First-principles data

PBE0-D3(BJ) predicts that the gas-phase reaction AlBr3(NHMe2) → AlBr3 + HNMe2 (remark: this method missed its lab check) has a bond dissociation enthalpy at 298 K of 176.4 kJ/mol and a reaction entropy at 298 K and 1 bar of 168 J/(mol K).